Calculated properties

MgFe2As2 (magnesium iron arsenide) (space group P-4m2), double counting: fixed, bands: r2scan, kelvin: 600 by r²SCAN+DMFT at 600 K with a fixed double counting → relative change in ρ at one-tenth of the assumed scattering rate 5 %, κe(600 K) from paramagnetic DMFT 4.5 W/m·K
CaFeC (calcium iron carbide) (space group P4_2/nnm), double counting: fixed, bands: r2scan, kelvin: 600 by r²SCAN+DMFT at 600 K with a fixed double counting → relative change in ρ at one-tenth of the assumed scattering rate 16 %, κe(600 K) from paramagnetic DMFT 9.0 W/m·K
NiAlO2 (space group C2/m), double counting: following, bands: r2scan, kelvin: 600 by r²SCAN+DMFT at 600 K → relative change in ρ at one-tenth of the assumed scattering rate 42 %, κe(600 K) from paramagnetic DMFT 4.6 W/m·K
TiTa4Fe6Sb5 (titanium tantalum iron antimonide) (space group R3m) by r²SCAN+DMFT at 600 K with a fixed double counting → relative change in ρ at one-tenth of the assumed scattering rate 1 %, κe(600 K) from paramagnetic DMFT 0.2 W/m·K
Tb5Fe12Sb7 (space group P4/mmm), double counting: fixed, bands: r2scan, kelvin: 600 by r²SCAN+DMFT at 600 K with a fixed double counting → relative change in ρ at one-tenth of the assumed scattering rate 16 %, S²σ (paramagnetic, DMFT, T = 600 K) 0.3 μW/(cm K²), κe(600 K) from paramagnetic DMFT 6.0 W/m·K
Mg2NiIrO6 (magnesium nickel iridium oxide) (space group P2_1/c) by r²SCAN+DMFT at 600 K → relative change in ρ at one-tenth of the assumed scattering rate 52 %
CrIr2O6 (chromium iridium oxide) (space group P4_2/mnm), double counting: following, bands: r2scan, kelvin: 600 by r²SCAN+DMFT at 600 K → relative change in ρ at one-tenth of the assumed scattering rate 37 %, S²σ (paramagnetic, DMFT, T = 600 K) 0.0 μW/(cm K²), κe(600 K) from paramagnetic DMFT 5.8 W/m·K
intermetallic Mn2Co4AlSn (space group R-3m), double counting: fixed, bands: r2scan, kelvin: 600 by r²SCAN+DMFT at 600 K with a fixed double counting → relative change in ρ at one-tenth of the assumed scattering rate 17 %, S²σ (paramagnetic, DMFT, T = 600 K) 0.2 μW/(cm K²), κe(600 K) from paramagnetic DMFT 8.5 W/m·K